Computed values

formula; symmetry; case; functional; remark; result
In5N2P2Sb; I-4m2; neutral In vacancy (next to 4 P), 30-atom cell, from the pure elements; DFT-LDA; doubtful: it includes the strain energy of another functional's geometry; E_f 3.02 eV
CdO (cadmium monoxide); #176; (10-10) slab, 19.7-Å-thick slab; r2SCAN meta-GGA; -; "average nearest-neighbour interatomic distance 2.121 Å; vertical distance between the film's topmost and bottommost nuclei 17.55 Å; shortest interatomic distance 2.068 Å"
CoSeS; P213; (001) surface, 5.6 Å film; r2SCAN meta-GGA; -; maximum local spin moment 1.069 μB
Sr2ZrMnO6; #225; N substitutional on O (N_O), 1-in-24 replacement; r2SCAN+rVV10; not the ground state; "total spin moment m_s of the cell 11 μB; maximum local spin moment 2.584 μB"
Rb2CdZn2S4(010) slab; #12; 7.7-Å-thick slab; DFT-LDA; -; computed band-gap energy 1.70 eV
Mo3CoNi2Si3(010) slab; #44; 6.1-Å-thick slab; DFT-LDA; -; density of states within about 0.2 eV of the Fermi energy 0.764 states/eV per atom
Hf2Ta5NbC8; #160; Zr substitutional on Hf (Zr_Hf) (site 2 of 2), with 25% zirconium; MS-B86bl; -; density of states within about 0.4 eV of the Fermi energy 0.279 states/eV per atom
Y3PdAg2; #123; -; r2SCAN+rVV10; -; density of states within about 0.4 eV of the Fermi energy 0.681 states/eV per atom
AgCu2I4; #111; Cd substitutional on Cu (Cd_Cu), 1-in-8 replacement; DFT (PBEsol); -; substitutional energy -1.14 eV
Sc2SiSe; R-3m; -; HSE06 hybrid DFT; doubtful: it includes the strain energy of another functional's geometry; heat of formation -1.32 eV per atom
Mg3ZrPd4; #123; neutral Pd-on-Mg antisite (Pd_Mg) (8-fold site), vs. pure elements, 32 atoms/cell; DFT (PBEsol); -; E_f 0.93 eV
HfI4 (hafnium iodide); #13; Zr substitutional on Hf (Zr_Hf), with 8.33% zirconium; HSE06+D3; -; "computed largest spacing between adjacent energy levels near the Fermi level 2.985 eV; computed HOMO-LUMO energy gap ΔE_HL 2.985 eV"
Ca3MgIn4(110) slab; #123; 10.5-Å-thick slab; r2SCAN meta-GGA; doubtful: the cells may differ in a second way, such as a distortion that only some of them made, so their differences needn't come from the stated change; vacuum work function 3.21 eV
Ni9In2Sn; P4/mmm; Zn substituting for Ni (site 1 of 4), 1 in 36; r2SCAN meta-GGA; -; "density of states within about 0.4 eV of the Fermi energy 0.707 states/eV per atom; degree of spin polarisation around E_F -36.75 %; total spin moment m_s of the cell 6.576 μB; maximum local spin moment 0.373 μB"
NiCu4Al5(101) slab; #123; 5.8-Å-thick slab; DFT-LDA; doubtful: it includes the strain energy of another functional's geometry; surface formation energy 1.82 J/m²
Ir4MgZnAl2; #139; -; WC; doubtful: it includes the strain energy of another functional's geometry; formation energy referenced to the P4/mmm phases of Ir2ZnAl and Ir2MgAl -5.079 meV per atom